Task: estimate the PBE against the same mixture result for RbCu2Br3 (space group Cmcm) (compare: mixture).
Answer: energy in PBE above the mixture of its competing phases 3 meV per atom

Q: What does PBE against the same mixture give for Li7Rh (space group Pmna) (compare: mixture)?
A: The energy in PBE above the mixture of its competing phases is 17 meV per atom.

Task: estimate the PBE against the same mixture result for MgBe4S5 (magnesium beryllium sulfide) (space group I-4) (compare: mixture).
Answer: energy in PBE above the mixture of its competing phases 44 meV per atom

Q: What does PBE against the same mixture give for HgHfO3 (mercury hafnium oxide) (space group R-3c) (compare: mixture)?
A: The energy in PBE above the mixture of its competing phases is 87 meV per atom.

Q: What does PBE against the same mixture give for BaCo12B6 (barium cobalt boride) (space group R-3m) (compare: mixture)?
A: The energy in PBE above the mixture of its competing phases is -80 meV per atom.

Q: What does PBE against the same mixture give for CsLa2CuSe6 (cesium lanthanum copper selenide) (space group C2/c) (compare: mixture)?
A: The energy in PBE above the mixture of its competing phases is -5 meV per atom.

Q: What does PBE against the same mixture give for MnHf3N3 (manganese hafnium nitride) (space group P4/mmm) (compare: mixture)?
A: The energy in PBE above the mixture of its competing phases is 3 meV per atom.

Q: What does PBE against the same mixture give for Li2AgF6 (lithium silver fluoride) (space group P4_2/mnm) (compare: mixture)?
A: The energy in PBE above the mixture of its competing phases is -3 meV per atom.